Simulation summary

Q: What does PBE give for Al₆P₅As in Cm?
A: The hole effective mass mh* harmonically averaged over directions is 0.306 m_0.

Task: estimate the mBJ result for Lu₂HfSiO₇ in Cm (remark: doubtful).
Answer: hole effective mass mh* harmonically averaged over directions 2.574 m_0

Task: estimate the revPBE result for WMoS₂Se₂ in Pm ((001) in-plane biaxial strain of -4.5%, no out-of-plane cell relaxation).
Answer: hole effective mass mh* harmonically averaged over directions 0.935 m_0

Q: What does rev-vdW-DF2 give for Sn₃GeO₄ in P2₁ ((010) in-plane biaxial strain of -3%, no out-of-plane cell relaxation)?
A: The hole effective mass mh* harmonically averaged over directions is 1.098 m_0, the E_strained − E_unstrained is 10.26 meV per atom and the average in-plane stress (tensile positive) is -2.890 GPa.